DFT results

Q: What does PBEsol on HSE06 geometries give for the point defect Cr_Ga in wurtzite GaN [P6₃mc] (charge state -1, S = 2, approximately C_3v symmetry)?
A: The summed spin population Σρ(Cr) is 3.41 electrons, the summed spin population Σρ(Ga) is 0.25 electrons and the summed spin population Σρ(N) is 0.34 electrons.

Task: estimate the r2SCAN on HSE06 geometries result for Cr on Si's site in Si2N2O [Cmc21] (charge -2, spin 2, about C1 symmetry).
Answer: summed spin population Σρ(Cr) 3.56 electrons, summed spin population Σρ(N) 0.20 electrons, summed spin population Σρ(O) 0.12 electrons and summed spin population Σρ(Si) 0.12 electrons

Task: estimate the r2SCAN on HSE06 geometries result for the point defect Cr_Mg in rock-salt MgO (0 charge state, total spin 2, point group close to D4h).
Answer: summed spin population Σρ(Cr) 3.64 electrons, summed spin population Σρ(Mg) 0.04 electrons and summed spin population Σρ(O) 0.32 electrons